{"compound": "lutetium rhodium carbide LuRh3C", "space_group": "Pm-3m", "method": "r2SCAN", "volume-specific absorption cross-section σ_abs/V of a small sphere in H₂O (400–700 nm) [μm²/μm³]": 11, "volume-specific absorption cross-section σ_abs/V of a small sphere in H₂O (700–1350 nm) [μm²/μm³]": 3.8}